Simulation summary

r2SCAN+rVV10 run on Pm-3m HoRh(111) on P-3m1 Ge2As2Te5(0001) (remark: this method failed a lab check: work of separation) finished: ideal work of separation (W_sep) = 2.00 J/m2
r2SCAN+rVV10 run on cubic Fe4N(110) deposited on cubic SnTe(110) (remark: this method failed a lab check: work of separation) finished: ideal work of separation (W_sep) = 2.33 J/m2
r2SCAN+rVV10 run on Im-3m W(110) on I4mm Pb2ZrTiO6(110) [perovskite (100)] (remark: this method failed a lab check: work of separation) finished: ideal work of separation (W_sep) = 2.19 J/m2
r2SCAN+rVV10 run on bcc W(100) deposited on wolframite InNbO4(010) (remark: this method failed a lab check: work of separation) finished: ideal work of separation (W_sep) = 2.94 J/m2